DFT results

amorphous Hf0.9Al0.05Si0.05OxNy (N/(N+O) = 0.5)
functional: r²SCAN+rVV10
remark: a learned potential made the glass; this method failed its lab check; its conductivities tend to be low
Allen-Feldman thermal conductivity at 100 K: 0.393 W/(m K)
Allen-Feldman thermal conductivity at 150 K: 0.532 W/(m K)
Allen-Feldman thermal conductivity at 200 K: 0.643 W/(m K)
Allen-Feldman thermal conductivity at 250 K: 0.728 W/(m K)
Allen-Feldman thermal conductivity at 400 K: 0.870 W/(m K)
Allen-Feldman thermal conductivity at 500 K: 0.916 W/(m K)

amorphous Ni22Ti24Zr54
functional: DFT (r2SCAN)
remark: a learned potential made the glass
mass per unit volume: 6.48 g/cm^3

amorphous Ta41Si28Hf21Al10 oxide
functional: r²SCAN with HSE06's shift
remark: a learned potential made the glass
calculated Tauc band gap: 4.979 eV
refractive index (633 nm): 1.874

amorphous Ta0.56Ti0.37Sc0.07O2.245
functional: r²SCAN+rVV10
remark: a learned potential made the glass
Cahill–Pohl κ_min at room temperature: 0.86 W/(m K)
κ_min (Cahill-Pohl, high-T limit): 0.94 W/(m K)
vL: 4.41 km/s
transverse acoustic velocity: 2.45 km/s

amorphous Ge22S65Se13
functional: r²SCAN+rVV10
remark: a learned potential made the glass; this method failed its lab check; its conductivities tend to be low
AF thermal conductivity at room temperature: 0.156 W/(m K)
thermal diffusivity at room temperature: 0.121 mm²/s

amorphous B33Mo17Ni50
functional: DFT (r2SCAN)
remark: a learned potential made the glass; not converged
Seebeck coefficient at room temperature: 2.1 μV/K

amorphous As51Se49
functional: hybrid DFT (HSE06)
remark: a learned potential made the glass
calculated energy gap excluding band tails: 2.086 eV

amorphous LaAlO3, Al on La's site
functional: hybrid DFT (HSE06)
remark: this method missed its lab check; a learned potential made the glass; only 3 of 6 sites gave a value
site-to-site standard deviation of the vertical transition level (-1 → 0) relative to the valence band maximum: 0.26 eV